KTa0.25Sb0.75O3/LaAl0.25Sc0.75O3 on a (001) LaAl0.25Sc0.75O3 substrate by a dielectric-dependent hybrid + SOC → valence band discontinuity ΔEv (positive if higher in KTa0.25Sb0.75O3) -0.686 eV, calculated band gap of KTa0.25Sb0.75O3 3.005 eV, calculated band gap of LaAl0.25Sc0.75O3 6.285 eV
YB12 on a Ge(111) substrate by r2SCAN with HSE06 band edges (remark: this method failed its lab check) → n-type Schottky barrier 0.48 eV, p-type Schottky barrier 0.18 eV
Rb2S(110) on ZnSe(110) by r2SCAN+rVV10 → work of separation per unit area 0.69 J/m², d_min (film–substrate) 2.26 Å, interfacial dipole energy -2.53 eV
film of Ir(111) on Ag2BaGeS4(110) by r2SCAN+rVV10 with HSE06 band edges (remark: this method failed a lab check: a barrier's change between two metals on one substrate) → n-type Schottky barrier 0.94 eV, p-type Schottky barrier 0.68 eV
ZrS2(0001)/SrGeTeO6(0001) junction by r2SCAN+rVV10 with HSE06 band edges → valence band discontinuity ΔEv (positive if higher in ZrS2) -0.56 eV, conduction band discontinuity ΔEc (positive if higher in ZrS2) -4.14 eV
Li2PdO2(011) on 4H SiC(10-10) by r2SCAN+rVV10 → work of separation per unit area 1.88 J/m², d_min (film–substrate) 1.72 Å, interfacial dipole energy -2.55 eV
film of CoAl(110) on InGaN2(100) [wurtzite (11-20)] by r2SCAN+rVV10 with HSE06 band edges (remark: this method failed a lab check: a barrier's change between two metals on one substrate) → n-type Schottky barrier -0.31 eV, p-type Schottky barrier 1.90 eV
Mo3S4 on SiGe(001) by r2SCAN with HSE06 band edges (remark: this method failed its lab check) → n-type Schottky barrier 0.56 eV, p-type Schottky barrier 0.48 eV
GeSb2Te4(0001) on Ca2SnO4(010) by r2SCAN+rVV10 → work of separation per unit area 0.46 J/m², d_min (film–substrate) 2.15 Å, interfacial dipole energy 1.16 eV
substitutional As at the SiO2/Si(111) interface, Si site, abrupt interface model, 1.95×10¹⁴ cm⁻² by DFT-HSE06 (remark: an idealized interface; this method failed its lab check) → energy change on moving the impurity from bulk silicon to the interface -0.09 eV
HfO2–largely disordered LuW interface, with 7 interfacial O atoms per nm² by DFT-r2SCAN (remark: a learned potential made the glass; this method failed its lab check) → EWF 3.369 eV
Pd(100) on ZrSiO4(110) by r2SCAN+rVV10 (remark: this method failed a lab check: work of separation) → work of separation per unit area 1.09 J/m²
film of Mo3Si(100) on Bi2MgO6(100) by r2SCAN+rVV10 with HSE06 band edges (remark: this method failed a lab check: a barrier's change between two metals on one substrate) → n-type Schottky barrier -1.26 eV, p-type Schottky barrier 2.33 eV
N-for-Si substitution at the C49-TiSi2(131)//Si(111) interface, 1.3×10¹⁴ cm⁻² by DFT-r2SCAN (remark: another sort of site lies lower; a nearly equal site gives another shift; an idealized interface; this method failed its lab check) → barrier height for electrons (ΦB,n) 0.72 eV, Schottky barrier height for holes 0.06 eV
In0.6875Ga0.3125As0.5P0.5/InP on a (001) InP substrate by HSE06 + SOC → conduction band discontinuity ΔEc (positive if higher in InP) 0.167 eV, valence band discontinuity ΔEv (positive if higher in In0.6875Ga0.3125As0.5P0.5) 0.272 eV, calculated band gap of In0.6875Ga0.3125As0.5P0.5 0.945 eV, calculated band gap of InP 1.384 eV
Sb(01-12)/1L-PdSe2 by r2SCAN+rVV10 → unrelaxed work of separation W_sep 0.358 J/m², interlayer distance 3.165 Å, work function Φ of the contact 4.251 eV, sheet-induced vacuum level shift 0.275 eV
ZrO2–CoRu interface by r2SCAN with HSE06 band edges (remark: a learned potential made the glass; doubtful) → p-type Schottky barrier 3.394 eV
F as an interstitial at the interface of Er3Si5(11-21) on Si(001), 0.42×10¹⁴ per cm² by DFT-r2SCAN (remark: an idealized interface; this method failed its lab check) → energy change on moving the impurity from bulk silicon to the interface -2.67 eV, E_seg (relative to bulk Er3Si5) -0.73 eV, ΔφBn, doped minus clean interface 0.00 eV
Al2O3–largely disordered LuPt interface, with 4.5 interfacial O atoms per nm² by r2SCAN with HSE06 band edges (remark: a learned potential made the glass; doubtful) → p-type Schottky barrier 4.694 eV
Cu on a ZnTe(110) substrate by DFT-r2SCAN → energy per unit interface area 1.07 J/m²
I-42d MgGeP2(110) on I-42d AgGaSe2(110) by DFT-HSE06 (remark: not checked against measurements) → valence band discontinuity ΔEv (positive if higher in MgGeP2) -0.13 eV, conduction band discontinuity ΔEc (positive if higher in MgGeP2) 0.56 eV
Ni(001) on BeO(10−10) (wurtzite structure) by r2SCAN+rVV10 with HSE06 band edges → n-type Schottky barrier 5.22 eV
Ba0.5Sr0.5Ti0.5Ge0.5O3/AgTaO3 on a (001) AgTaO3 substrate by a dielectric-dependent hybrid + SOC (remark: this method failed a lab check: barrier for electrons) → conduction band discontinuity ΔEc (positive if higher in AgTaO3) -0.695 eV
P-6m2 WN(10-10) on Imma Zn2SnO4(010) [spinel (110)] by r2SCAN+rVV10 (remark: this method failed a lab check: work of separation) → work of separation per unit area 2.09 J/m²
Pt3Sn on AlGaN2(10-10) by r2SCAN with HSE06 band edges (remark: this method failed its lab check) → n-type Schottky barrier 2.36 eV, p-type Schottky barrier 1.82 eV
NiSi2(111) on BaAg5(0001) by r2SCAN+rVV10 → work of separation per unit area 1.96 J/m², d_min (film–substrate) 2.50 Å, Φ(NiSi2) − Φ(BaAg5) 0.52 eV
FeBO3(0001)/HfS2(0001) junction by r2SCAN+rVV10 with HSE06 band edges → valence band discontinuity ΔEv (positive if higher in FeBO3) -2.09 eV, conduction band discontinuity ΔEc (positive if higher in FeBO3) -0.21 eV
Mo3W on amorphous Al2O3 by DFT-r2SCAN (remark: a learned potential made the glass; this method failed a lab check: effective work function on HfO₂) → EWF 4.085 eV
In0.5Al0.5As0.5625P0.4375/InP on a (001) InP substrate by HSE06 + SOC → conduction band discontinuity ΔEc (positive if higher in InP) -0.405 eV, valence band discontinuity ΔEv (positive if higher in In0.5Al0.5As0.5625P0.4375) 0.068 eV, calculated band gap of In0.5Al0.5As0.5625P0.4375 1.721 eV, calculated band gap of InP 1.384 eV
KAgO(101)/ScAl3N4(010) [wurtzite (11-20)] junction by r2SCAN+rVV10 with HSE06 band edges → valence band discontinuity ΔEv (positive if higher in KAgO) -0.23 eV, conduction band discontinuity ΔEc (positive if higher in KAgO) -2.31 eV
1L-PtS2/1L-InSe by r2SCAN+rVV10 with HSE06 band edges → conduction band discontinuity ΔEc (positive if higher in PtS2) -0.175 eV
1L-Mo0.75W0.25S2/1L-WSSe by r2SCAN+rVV10 → binding energy Eb 18.02 meV/Å², interlayer distance 3.50 Å, interface dipole potential step 0.082 eV